Simulation summary

ZrSiC<sub>2</sub> in P4/mmm / PW91 / atomic volume: 11.5 Å3/atom